isolated Sn(ads) at step B (triangular microfacet) of Pd(111) | transition-state theory on RPBE with PBEsol's prefactor (remark: the same calculation in r2SCAN+rVV10 missed its lab check on barriers; the slab's magnetism may be an artefact) | rate constant k(25 °C) per path for terrace hops: 1.5e+10 s⁻¹ | rate constant k(100 °C) per path for terrace hops: 3.8e+10 s⁻¹
a single Ni adatom at a B step (with a triangular microfacet) of Zr(0001) | transition-state theory on RPBE with PBEsol's prefactor (remark: the same calculation in r2SCAN+rVV10 missed its lab check on barriers; the adatom is metastable, as it's lower once it enters or rearranges the surface; the program warned about an electronic state; the slab's magnetism may be an artefact; only a scale, as the barrier is under 3 kT) | rate constant k(400 °C) per path for terrace hops: 1.8e+11 s⁻¹